SnBa4I4 (C2/m, #12); r2SCAN+rVV10 shifted to the HSE06 gap; long-wavelength limit of the optical refractive index n_∞: 2.58; clamped-ion dielectric permittivity ε(∞): 6.65; index of refraction at 589 nm: 1.97; Δn(λ → ∞): 0.225; Δn(589 nm): 0.411; photon energy at which the direct absorption coefficient reaches 1 μm⁻¹: 0.67 eV
CuZnAuF6 (C2/c); r2SCAN shifted to the HSE06 gap; long-wavelength limit of the optical refractive index n_∞: 1.74; clamped-ion dielectric permittivity ε(∞): 3.03; index of refraction at 589 nm: 1.83; Δn(λ → ∞): 0.186; Δn(589 nm): 0.246; Abbe number (ν_d): 7.2
KCuH2Se2O6Cl (P2/c, #13); r2SCAN shifted to the HSE06 gap; long-wavelength limit of the optical refractive index n_∞: 1.73; clamped-ion dielectric permittivity ε(∞): 2.98; index of refraction at 589 nm: 1.75; Δn(λ → ∞): 0.106; Δn(589 nm): 0.120; Abbe number (ν_d): 39
Bi2Pb2Se2S3 (P-3m1, #164); r2SCAN shifted to the HSE06 gap + SOC; long-wavelength limit of the optical refractive index n_∞: 4.30; clamped-ion dielectric permittivity ε(∞): 18.5; index of refraction at 589 nm: 5.14; Δn(λ → ∞): 0.279; Δn(589 nm): 0.091; photon energy at which the direct absorption coefficient reaches 1 μm⁻¹: 0.52 eV